Calculated properties

Q: What does PBEsol, quasi-harmonic to first order give for B2 Gd3 N4 [Immm]?
A: The average α_L (PBEsol, 300–1000 K) is 9.4 10⁻⁶/K, the direction-averaged linear CTE at 300 K from PBEsol is 8.1 10⁻⁶/K, the average Grüneisen parameter at 300 K (PBEsol) is 1.58 and the PBEsol thermal pressure coefficient at 300 K is 3.86 MPa/K.

Task: estimate the PBEsol, quasi-harmonic to first order result for Dy1 N2 Th1 [R3̄m].
Answer: average α_L (PBEsol, 300–1000 K) 7.9 10⁻⁶/K, direction-averaged linear CTE at 300 K from PBEsol 7.1 10⁻⁶/K, average Grüneisen parameter at 300 K (PBEsol) 1.59 and PBEsol thermal pressure coefficient at 300 K 3.72 MPa/K

Q: What does PBEsol, quasi-harmonic to first order give for BaNi2Ge2 [Pnma]?
A: The average α_L (PBEsol, 300–1000 K) is 12.4 10⁻⁶/K, the direction-averaged linear CTE at 300 K from PBEsol is 12.0 10⁻⁶/K, the average Grüneisen parameter at 300 K (PBEsol) is 1.07 and the PBEsol thermal pressure coefficient at 300 K is 2.13 MPa/K.

Task: estimate the PBEsol, quasi-harmonic to first order result for Au2 Pb1 Y2 [P4₂/mnm].
Answer: average α_L (PBEsol, 300–1000 K) 15.4 10⁻⁶/K, direction-averaged linear CTE at 300 K from PBEsol 15.1 10⁻⁶/K, average Grüneisen parameter at 300 K (PBEsol) 2.15 and PBEsol thermal pressure coefficient at 300 K 3.81 MPa/K

Task: estimate the PBEsol, quasi-harmonic to first order result for Ga3 Tm2 Zn1 [P3m1].
Answer: average α_L (PBEsol, 300–1000 K) 15.7 10⁻⁶/K, direction-averaged linear CTE at 300 K from PBEsol 15.2 10⁻⁶/K, average Grüneisen parameter at 300 K (PBEsol) 1.76 and PBEsol thermal pressure coefficient at 300 K 3.78 MPa/K

Task: estimate the PBEsol, quasi-harmonic to first order result for rock-salt neodymium monoselenide.
Answer: average α_L (PBEsol, 300–1000 K) 11.9 10⁻⁶/K, direction-averaged linear CTE at 300 K from PBEsol 11.4 10⁻⁶/K, average Grüneisen parameter at 300 K (PBEsol) 1.76 and PBEsol thermal pressure coefficient at 300 K 2.79 MPa/K

Q: What does PBEsol, quasi-harmonic to first order give for Sc3P [Pnma]?
A: The average α_L (PBEsol, 300–1000 K) is 11.2 10⁻⁶/K, the direction-averaged linear CTE at 300 K from PBEsol is 10.3 10⁻⁶/K, the average Grüneisen parameter at 300 K (PBEsol) is 1.20 and the PBEsol thermal pressure coefficient at 300 K is 2.36 MPa/K.

Task: estimate the PBEsol, quasi-harmonic to first order result for H1 Re2 [P3̄m1].
Answer: average α_L (PBEsol, 300–1000 K) 7.1 10⁻⁶/K, direction-averaged linear CTE at 300 K from PBEsol 5.6 10⁻⁶/K and average Grüneisen parameter at 300 K (PBEsol) 2.06